First-principles data

MgIn2SeSTe2 in P1
functional: r2SCANh
remark: doubtful: it includes the strain energy of another functional's geometry
excess enthalpy over a mechanical mixture of C2 MgIn2Se2Te2 and C2 MgIn2S2Te2: 0.278 meV per atom